formula	case	functional	remark	binding energy to the surface (negative if bound) [eV]
AlMeCl2 adsorbed on α-cristobalite SiO2(101) with 2.4 OSiMe3 and 2.4 OH per nm²	associative (non-dissociative) adsorption at 0.61 nm⁻²	RPBE-D3//r²SCAN+rVV10	not checked against measurements; distant slab atoms move, so it may depend on the cell's size; one of several forms of this termination; counts from the monomer, though the vapour can be largely dimers	-1.04